DFT results

Formula & Case & Functional & Remark & Result \\
\hline
(Mg, Hf)-codoped w-AlN with Mg on 8.33% and Hf on 8.33% of cation sites & (0001) film, 0% biaxial strain, one Al$_{40}$Mg$_{4}$Hf$_{4}$N$_{48}$ SQS, single-domain & r²SCAN+rVV10 & not checked against measurements & piezoelectric coefficient e$_{33}$ 1.91 C m⁻²; piezoelectric coefficient e$_{31}$ -0.67 C m⁻²; piezoelectric coefficient e$_{15}$ -0.31 C m⁻²; e$_{31}$,f -1.40 C m⁻² \\
wurtzite Al$_{0.67}$Sc$_{0.33}$N doped with 4.17% In on the cation sites & stress-free, Al$_{30}$Sc$_{16}$In$_{2}$N$_{48}$ SQS supercell, one configuration, monodomain & r2SCAN & not checked against measurements & piezoelectric coefficient e$_{33}$ 2.37 C m⁻²; piezoelectric coefficient e$_{31}$ -0.70 C m⁻²; piezoelectric coefficient e$_{15}$ -0.24 C m⁻²; e$_{31}$,f -2.17 C m⁻² \\
wurtzite AlN with La on 33.3% of the cation sites & (0001) film at +2% biaxial strain, one quasi-random Al32La16N48 cell, single domain & r²SCAN+rVV10 & not checked against measurements & piezoelectric coefficient e$_{33}$ 1.33 C m⁻²; piezoelectric coefficient e$_{31}$ -0.71 C m⁻²; piezoelectric coefficient e$_{15}$ -0.66 C m⁻²; e$_{31}$,f -1.28 C m⁻² \\
wurtzite GaN doped with 16.7% Lu on the cation sites & (0001) film, +3% biaxial strain, one Ga$_{40}$Lu$_{8}$N$_{48}$ SQS, single-domain & r2SCAN & not checked against measurements & piezoelectric coefficient e$_{33}$ 1.84 C m⁻²; piezoelectric coefficient e$_{31}$ -0.29 C m⁻²; piezoelectric coefficient e$_{15}$ -0.10 C m⁻²; e$_{31}$,f -1.03 C m⁻² \\
wurtzite Al$_{0.67}$Sc$_{0.33}$N doped with 12.5% B on the cation sites & stress-free, Al$_{26}$Sc$_{16}$B$_{6}$N$_{48}$ SQS supercell, one configuration, monodomain & HSE06 & not checked against measurements & piezoelectric coefficient e$_{33}$ 2.32 C m⁻²; piezoelectric coefficient e$_{31}$ -0.73 C m⁻²; piezoelectric coefficient e$_{15}$ -0.23 C m⁻²; e$_{31}$,f -2.32 C m⁻² \\
wurtzite AlN with Mg on 4.17% of the cation sites and Sn on 4.17% of the cation sites & stress-free, one quasi-random Al44Mg2Sn2N48 cell, single domain & HSE06 & not checked against measurements & piezoelectric coefficient e$_{33}$ 1.55 C m⁻²; piezoelectric coefficient e$_{31}$ -0.61 C m⁻²; piezoelectric coefficient e$_{15}$ -0.34 C m⁻²; e$_{31}$,f -1.08 C m⁻² \\
wurtzite ZnO with Ca on 8.33% of the cation sites & (0001) film at -1% biaxial strain, one quasi-random Zn44Ca4O48 cell, single domain & r2SCAN & not checked against measurements & piezoelectric coefficient e$_{33}$ 1.26 C m⁻²; piezoelectric coefficient e$_{31}$ -0.69 C m⁻²; piezoelectric coefficient e$_{15}$ -0.51 C m⁻²; e$_{31}$,f -1.39 C m⁻² \\
wurtzite GaN with Ca on 16.7% of the cation sites and Sn on 16.7% of the cation sites & stress-free, one quasi-random Ga32Ca8Sn8N48 cell, single domain & r²SCAN+rVV10 & not checked against measurements & piezoelectric coefficient e$_{33}$ 1.13 C m⁻²; piezoelectric coefficient e$_{31}$ -0.51 C m⁻²; piezoelectric coefficient e$_{15}$ -0.35 C m⁻²; e$_{31}$,f -0.96 C m⁻² \\
polar orthorhombic ZrO$_{2}$ (space group 29) with cation-site Y at 6.25% and compensating O vacancies on 1.56% of the O sublattice & film orientation (001), biaxial strain 0%, alloy model: one Zr$_{30}$Y$_{2}$O$_{63}$ SQS, domain state: single, tensor axes: 1 = long axis, 3 = P direction from the fluorite reference & LDA & not checked against measurements & piezoelectric coefficient e$_{33}$ -1.63 C m⁻²; piezoelectric coefficient e$_{31}$ -0.71 C m⁻²; piezoelectric coefficient e$_{32}$ -1.60 C m⁻²; piezoelectric coefficient e$_{15}$ -0.09 C m⁻²; piezoelectric coefficient e$_{24}$ 0.77 C m⁻² \\
wurtzite GaN doped with 25% Sc on the cation sites & (0001) film, -2% biaxial strain, one Ga$_{36}$Sc$_{12}$N$_{48}$ SQS, single-domain & PBEsol & not checked against measurements & piezoelectric coefficient e$_{33}$ 0.92 C m⁻²; piezoelectric coefficient e$_{31}$ -0.62 C m⁻²; piezoelectric coefficient e$_{15}$ -0.39 C m⁻²; e$_{31}$,f -1.00 C m⁻² \\
(Mg, Zr)-codoped w-GaN with Mg on 16.7% and Zr on 16.7% of cation sites & (0001) film, +2% biaxial strain, one Ga$_{32}$Mg$_{8}$Zr$_{8}$N$_{48}$ SQS, single-domain & r²SCAN+rVV10 & not checked against measurements & piezoelectric coefficient e$_{33}$ 2.43 C m⁻²; piezoelectric coefficient e$_{31}$ -0.37 C m⁻²; piezoelectric coefficient e$_{15}$ -0.17 C m⁻²; e$_{31}$,f -1.61 C m⁻² \\
polar orthorhombic HfO$_{2}$ (space group Pca2₁) & (111) film with ε$_{xx}$ = ε$_{yy}$ = 0% in the film plane, monodomain, index 1 for the long axis, index 3 for the polarization direction relative to fluorite & r2SCAN & not checked against measurements & piezoelectric coefficient e$_{33}$ -1.28 C m⁻²; piezoelectric coefficient e$_{31}$ -1.81 C m⁻²; piezoelectric coefficient e$_{32}$ -1.45 C m⁻²; piezoelectric coefficient e$_{15}$ -0.29 C m⁻²; piezoelectric coefficient e$_{24}$ 0.63 C m⁻² \\